Simulation summary

* α-cristobalite SiO2(101) with 4.9 F per nm², ligand transfer F* + AlF(CH3)2 → CH3* + AlF2(CH3), which hands CH3 to a top Si atom (originally bonded to 3 O and 1 F), 1.63 nm² cell: r²SCAN+rVV10 bond distance of the new C–Si bond in the final state 1.83 Å